Crystal & System & Method & Remark & Result \\
\hline
otherwise H-covered Si(001)-2×1 with rebonded SB steps & reaction P(SiH3)3(g) → P(SiH3)2* + SiH3* (dissociative adsorption) at two neighbouring rebonded atoms at a step's foot (bare Si and bare Si), 4.73 nm² cell & r2SCAN+rVV10 & this method missed its lab check on barriers & activation barrier (from the adsorbed state) 0.09 eV; transition-state energy (relative to the separated reactants) -1.43 eV; reverse barrier 1.44 eV \\
a-SiO$_{2}$ (4.1 F/nm²) & etch step (*O)SiF3 + CF2(g) → SiF3-CF2-*O (CF2 inserting into the Si-O back bond; once the site has reacted with 1 HF), at a site with one Si that starts bonded to F at 1.56, F at 1.57, F at 1.57 and O at 1.61 Å, whose 1.61 Å bond breaks, 1.45 nm² cell & RPBE//r2SCAN+rVV10 & r2SCAN+rVV10 missed its lab check on barriers; one patch of a glass that a learned potential made; one site of one small amorphous model; the surface is metastable, as it has a lower form & activation barrier (from the adsorbed state) 1.02 eV; transition-state energy (relative to the separated reactants) 1.08 eV; reverse barrier 1.44 eV; overall barrier (largest rise from any state to a later one) 1.08 eV \\